Calculated properties

## bare molybdenum(110), reaction AlEt3 → C6H14Al* + H* (by C-H scission; AlEt3 = triethylaluminium) at a full inhibitor layer of butanethiol (bound by BuSH → C4H9S* + ½ H2; 5.9 per nm²), at a gas pressure of 10 Pa, in a 1.54 nm² simulation cell
transition-state theory on optB88-vdW//r²SCAN+rVV10 results
remark: not checked against measurements; a structure isn't fully relaxed; from a constrained structure, not a true saddle; the final products' energy is unknown; the inhibitors move aside, over an unknown barrier; with estimated vibrations
log10(net TOF / s⁻¹) at 150 °C, without competing reactions: -33.1
log10(net TOF / s⁻¹) at 250 °C, without competing reactions: -27.3
log10(net TOF / s⁻¹) at 350 °C, without competing reactions: -23.4

## adsorbed cyclo-CH2CH2CHCHCH on the (111) surface of platinum
rev-vdW-DF2 results
net Bader charge of the adsorbate: 0.13 e
ΔΦ (after minus before adsorption) at one adsorbate per 1.29 nm²: -0.84 eV
top harmonic vibrational frequency of the adsorbed species: 3006 cm⁻¹

## B2 NiAl in Pm-3m, vacancy of Al
GGA-PBEsol results
remark: not checked against measurements
formation energy change ΔE_form for a -1.5% hydrostatic change in cell volume: -99 meV
formation energy change ΔE_form for a +1.5% hydrostatic change in cell volume: 89 meV
E_f(ε) − E_f(0) for biaxial strain ε = -2% in the (001) plane: -114 meV
E_f(ε) − E_f(0) for biaxial strain ε = +2% in the (001) plane: 60 meV
ΔE_f at -1% strain under uniaxial stress along [100]: -15 meV
ΔE_f at +1% strain under uniaxial stress along [100]: 12 meV

## gaseous BN, name: boron mononitride
binary-encounter-Bethe (BEB) theory on Hartree-Fock orbitals with an ωB97M-V threshold results
remark: not checked against measurements
electron-impact ionisation rate coefficient for Maxwellian electrons at kT = 2 eV: 5.2e-17 m³/s
electron-impact ionisation rate coefficient for Maxwellian electrons at kT = 3 eV: 5.4e-16 m³/s
electron-impact ionisation rate coefficient for Maxwellian electrons at kT = 5 eV: 4.1e-15 m³/s
electron-impact ionisation rate coefficient for Maxwellian electrons at kT = 10 eV: 2.3e-14 m³/s

## gas-phase dissociative electron attachment e⁻ + GeMe2(iPr) → GeMe2⁻ + iPr
ωB97M-V//ωB97X-D3(BJ) results
remark: not checked against measurements
thermochemical threshold at 0 K: 1.24 eV

## ordered Ge0.25Si0.75 in P-4m2, substitutional Zn on the Ge site, ordered structure, atoms exchanged with the bulk elements
HSE06 hybrid DFT results
remark: not checked against measurements
formation energy with the Fermi level at midgap: 1.96 eV
stable charge state q at midgap E_F: -1 e
formation energy at the VBM for charge state 0: 2.17 eV
formation energy at the VBM for charge state -1: 2.42 eV
formation energy at the VBM for charge state -2: 3.03 eV

## the gas-phase reaction SiH3(OH) → SiH2(OH) + H
CCSD(T)//PBE0-D3(BJ) results
bond dissociation enthalpy (BDE) at 298 K: 388.6 kJ mol⁻¹

## clean (0001) surface of ruthenium, O atom (bonded to H and C) of intact adsorbed tBuCOOH, adsorbate coverage of 0.99 per nm²
r²SCAN ΔSCF on r²SCAN+rVV10 geometries results
remark: its lab check passed, but had no case like this
Fermi-referenced O 1s XPS binding energy calibrated to a single measured peak: 533.17 eV

## NiSi in Pnma, substrate-free layer, 0.67 nm thick, parallel to the (010) plane, at 300 K, for charge transport in the [100] direction in a slab of 4 atomic planes
r2SCAN meta-GGA results
remark: not checked against measurements
ballistic conductance per width G/W at -0.2 eV relative to the Fermi level: 5.36 G₀/nm
ballistic conductance per width G/W at -0.1 eV relative to the Fermi level: 5.75 G₀/nm
ballistic conductance per width G/W at +0.1 eV relative to the Fermi level: 5.44 G₀/nm
ballistic conductance per width G/W at +0.2 eV relative to the Fermi level: 4.86 G₀/nm

## amorphous TiO2 surface bearing 4.1 OH groups per nm², reaction SiMe3(NMe2) → SiC5H15N(H)* (in which the surface's O-H bond parts, with what it took from the surface in brackets; SiMe3(NMe2) = (dimethylamino)trimethylsilane), at a gas pressure of 10 Pa, in a 1.46 nm² simulation cell
transition-state theory on ωB97M-V//r²SCAN+rVV10 results
remark: r2SCAN+rVV10 missed its lab check on sticking probabilities; no saddle was found; one patch of a glass that a learned potential made; the product can fall back, so it assumes a further step that takes 1 s
log10(net TOF / s⁻¹) at 150 °C, without competing reactions: 3.1
log10(net TOF / s⁻¹) at 250 °C, without competing reactions: -0.3
log10(net TOF / s⁻¹) at 350 °C, without competing reactions: -2.6
log10(net TOF / s⁻¹) at 450 °C, without competing reactions: -4.3

## surface reaction Al(CH3)2* + TiBr4* → Al(CH3)2Br* + TiBr3* on the Al-terminated γ-TiAl(110) surface
harmonic transition-state theory on optB88-vdW//rev-vdW-DF2 results
remark: the same calculation in rev-vdW-DF2 missed its lab check on barriers; a lower minimum lies just before the saddle
200 °C forward rate constant per site at unit coverages, log10(k/s⁻¹): 11.4
300 °C forward rate constant per site at unit coverages, log10(k/s⁻¹): 11.5
400 °C forward rate constant per site at unit coverages, log10(k/s⁻¹): 11.6

## bare Si(100), with buckled dimers (p(2×2)), reaction SnCl4 → SnCl3* + Cl*, 1.18 nm² cell
r²SCAN+rVV10 results
remark: not checked against measurements
final-state energy with products adsorbed, relative to reactants at infinite separation: -3.25 eV

## an adlayer of OH on Al/Ir-terminated IrAl(110), 1.02 nm² cell
rev-vdW-DF2 results
remark: the surface itself rearranges; lies above a mixture of thinner and denser layers in rev-vdW-DF2
WF at 9.8 per nm²: 3.07 eV
layer-averaged Bader charge of the adsorbates at a surface density of 9.8 nm⁻²: -0.80 e

## bare cobalt(0001), reaction AlMe2(OiPr) → AlCH3* + CH3* + C3H7O* (in which further bonds part too; AlMe2(OiPr) = isopropoxodimethylaluminium), at a gas pressure of 10 Pa, in a 0.84 nm² simulation cell
transition-state theory on r²SCAN+rVV10 results
remark: this method missed its lab check on sticking probabilities; a higher saddle may lie on the way; a lower path may exist; other bonds change too; with estimated vibrations
log10 A (s⁻¹), reaction from the adsorbed state, 250 °C: 12.1
lg(k/s⁻¹) for the reaction starting from the adsorbed state, 250 °C: 5.1

## thiospinel CuIr2S4 in Fd-3m, cell and coordinates from the r²SCAN meta-GGA
r²SCAN + spin-orbit coupling + Boltzmann transport with a constant mean free path results
remark: the same calculation in r2SCAN missed its lab check; the mean Hall coefficient's sign depends on the scattering that is assumed
ordinary Hall effect (OHE) coefficient at 295 K (weak field, negative for electrons): 2.20 ×10⁻¹⁰ m³/C

## amorphous HfO2 surface bearing 6.7 OH groups per nm², reaction O-H* + HfCp(NMe2)3 → O-Hf(C5H5)(NMe2)2* + HNMe2 (HfCp(NMe2)3 = (cyclopentadienyl)tris(dimethylamido)hafnium) at a full inhibitor layer of acetic acid (bound by AcOH + OH* → C2H3O2* + H2O; 6.7 per nm²), less one molecule per cell,, at a gas pressure of 10 Pa, in a 1.19 nm² simulation cell
transition-state theory on optB88-vdW//r²SCAN+rVV10 results
remark: not checked against measurements; a surface atom is drawn up, over an unknown barrier; from a constrained structure, not a true saddle; one patch of a glass that a learned potential made; other bonds change too; the separated products may be too high; the top may be a constrained point on the way into the layer; with estimated vibrations
log10(net TOF / s⁻¹) at 150 °C, without competing reactions: -25.9
log10(net TOF / s⁻¹) at 250 °C, without competing reactions: -22.3
log10(net TOF / s⁻¹) at 350 °C, without competing reactions: -19.9